Calculated properties

Q: What does r2SCAN give for the W-Mo-Mn compound W2Mo2Mn [C2/m]?
A: The cell volume per atom is 15.4 Å^3/atom.